Simulation summary

formula	case	functional	remark	result
zb-Al0.75Sc0.25N with 12.5% of the cations replaced by Mg and 4.17% of the N sites left vacant for charge compensation	stress-free, one quasi-random Al30Sc12Mg6N46 cell	DFT-LDA	the same calculation in HSE06 missed its lab check	calculated E_gap (counting any defect levels) 1.1 eV
SiBr2I2 adsorbed on Si-terminated TaSi2(10-12)	-	detailed balance with unit sticking on r2SCAN+rVV10//rev-vdW-DF2	the same calculation in rev-vdW-DF2 missed its lab check on binding energies	common logarithm of the desorption rate coefficient k_des in s⁻¹ at 200 °C 11.2; common logarithm of the desorption rate coefficient k_des in s⁻¹ at 300 °C 12.2; common logarithm of the desorption rate coefficient k_des in s⁻¹ at 400 °C 12.9
Cl_O defect in a-In-Ga-O (In/Ga = 1/2)	charge -1, as a chloride ion, with two electrons trapped near it, with Cl bonded to Ga at 2.36 Å, Ga at 2.38 Å, Ga at 2.50 Å	r2SCAN meta-GGA	a learned potential made the glass	highest harmonic wavenumber of the defect with the host atoms frozen 337 cm-1; Bader partial charge on that chlorine -0.67 e
α-cristobalite SiO2(101) with 4.9 Q³ silanols/nm²	surface O atom (bonded to Si, and to Si of the adsorbate; level with the adsorbate-free surface's top heavy atom) beside the adsorbed product of the step O-SiMe2(NMe2)* + N2H4 → O-SiMe2(NHNH2)* + HNMe2 (earlier: SiMe2(NMe2)2 binds at O-H and loses NMe2 as HNMe2), coverage 0.61 per nm²	PBEsol ΔSCF on r2SCAN+rVV10 geometries	its lab check passed, but had no case like this; the product may have lower forms	O 1s core-level binding energy (CLBE, from the surface's pre-adsorption vacuum level, aligned to one measured peak) 537.55 eV; O 1s binding energy shift relative to the substrate peak -0.40 eV